Computed values

PBE0-D3(BJ) gives gaseous SiF3(OEt) a molecular dipole moment of 2.68 D, an E(HOMO) of -9.20 eV, a theoretical ΔE_HOMO-LUMO of 8.88 eV, a ZPVE of 212.3 kJ/mol, a S°_298 of 377 J/(mol K) and a harmonic wavenumber of the strongest infrared band of 1176 cm^-1.
r²SCAN+rVV10 predicts that HfO2:Ca (Pca2₁, 6.25% cation-site substitution, 3.12% of O sites vacant for charge balance) ((001) film, ε_xx = ε_yy = +2%, single SQS cell (Hf30Ca2O62)) (remark: not checked against measurements) has a theoretical bandgap (counting any defect levels) of 3.96 eV.
GGA-PBEsol gives the band of the twist of SiH2 bonded to two Ge (one mode per cell) at the reacting site after the step SiH2(g) → SiH2* (at the two atoms of one dimer (bare Ge and bare Ge)) on Si(001)-2×1 surface without adsorbates (lateral cell size 2.4 nm²) (remark: the product may have lower forms) a harmonic frequency of 518 cm^-1.
harmonic transition-state theory on r²SCAN+rVV10//rev-vdW-DF2 predicts that the surface reaction SiBrI2(ads) → SiBrI(ads) + I(ads) on C49-TiSi2(021) with Si termination (lattice parameters a < c < b) (remark: the same calculation in rev-vdW-DF2 missed its lab check on barriers; the surface itself rearranges; further bonds break past the saddle) has a log10 k_b (s⁻¹ per site, unit coverages) at 300 °C of 5.2.
harmonic transition-state theory on rev-vdW-DF2 predicts that the dissociation of adsorbed H2 to 2 adsorbed H atoms on the Si termination of tetragonal WSi2(112) (remark: this method missed its lab check on barriers) has a log10 of the rate constant of the forward reaction in s⁻¹ at 200 °C of 3.4, a log10 of the rate constant of the forward reaction in s⁻¹ at 300 °C of 4.4, a log10 of the rate constant of the forward reaction in s⁻¹ at 400 °C of 5.1, a log10 k_b (s⁻¹ per site, unit coverages) at 300 °C of -1.4 and a log10 of the reactive uptake coefficient per gas-surface collision at T = 300 °C of -6.8.
r2SCAN meta-GGA gives interfacial Ag in the Cu(111)/N-TiN(111) coincidence interface (N-terminated TiN) (substitutional solute on the Cu sublattice at 0.8 Å from the interfacial plane, 0.66 nm² per solute, 4:3 supercell matching, rotation 30°, in-plane strain in TiN of -2.4% and -2.4%) (remark: not checked against measurements; an idealized interface, with no sites tried inside the TiN) a segregation energy ΔE_seg from a bulk Cu substitutional site (negative if bound) of 0.25 eV.
ωB97X-D3(BJ) gives the gas-phase ligand exchange RhCl(PF3)2 + SiH3N(CH3)2 → Rh(N(CH3)2)(PF3)2 + SiH3Cl an internuclear separation of the reacting Rh–Cl bond in the first reactant of 2.26 Å, a Mayer bond order of the reacting Rh-Cl bond in the first reactant of 0.86, a Hirshfeld atomic charge on rhodium in reactant 1 of 0.13 e, a r(Si-N) for the reacting bond of reactant 2 of 1.72 Å, a Mayer's bond order for the reacting silicon-nitrogen bond in the second-listed reactant of 1.11 and a q_Hirshfeld(Si) in reactant 2 of 0.34 e.
RPBE//rev-vdW-DF2 predicts that the reaction Ta((CH3)3CN)(N(CH3)2)(NH2)* → Ta((CH3)3CN)(N(CH3)2)(NH)* + H* on N-terminated ε-TaN(10-11) has an activation barrier relative to the adsorbed reactant of 0.82 eV.
ωB97M-V/C-PCM//B3LYP-D4 gives the aqueous cleavage of the Ge-Si bond of Ge(SiH3)(OH)2-SiH3 (a cluster model of SiGe) by H2F3⁻ (3 further explicit waters, etchant at 1 mol/L, direct path with no adduct) (remark: this method missed its lab check) a relative Gibbs energy of the pre-reactive complex (25 °C, separated reactants as zero) of 19.3 kJ/mol, a free energy of TS1 with respect to the isolated reactants at 25 °C (Ge–F bond forming, Ge–Si bond breaking, hydrogen transfer) of 142.5 kJ/mol, a relative Gibbs energy ΔG of the intermediate (bond cleaved, incoming group bound to the central atom, 25 °C, separated reactants as zero) of 140.1 kJ/mol, a Gibbs free energy of TS2 (2 H transfers) relative to the separated reactants at 25 °C of 138.5 kJ/mol and a Gibbs free energy of the product complex relative to the separated reactants at 25 °C of -16.9 kJ/mol.
PBEsol + transition-state theory with r²SCAN vibrations predicts that an Au self-interstitial (Au(i)) in AuAl in P2_1/m, #11 (unit cell angle β = 92°) (remark: the same calculation in r2SCAN missed its lab check on diffusion in compounds) has a log10 of the defect's own diffusion coefficient in cm²/s at 300 °C across (100) of -10.0.
GGA-PBEsol gives HfO2:Al (Pca2₁, 18.8% cation-site substitution, 4.69% of O sites vacant for charge balance) (zero stress, one Hf26Al6O61 special quasirandom structure (SQS)) (remark: not checked against measurements; the polar phase is strongly distorted) a lattice constant a of 5.196 Å, a lattice parameter b of 4.957 Å and a c-axis lattice constant of 5.016 Å.
transition-state theory on r²SCAN+rVV10 predicts that the reaction O-H* + RuO4 → O-RuO3(OH)* at a full inhibitor layer of (dimethylamino)trimethylsilane (bound by SiMe3(NMe2) + H* → SiC3H9* + C2H7N; 2.8 per nm²) on amorphous SiO2 with 4.1 OH per nm² (1.45 nm² cell, gas at 10 Pa) (remark: not checked against measurements; one patch of a glass that a learned potential made; the slab has a lower form; with estimated vibrations) has a log10 A (s⁻¹), reaction from the adsorbed state, 250 °C of 11.2 and a log10[k(250 °C)/s⁻¹] for the adsorbed precursor state reacting of -5.3.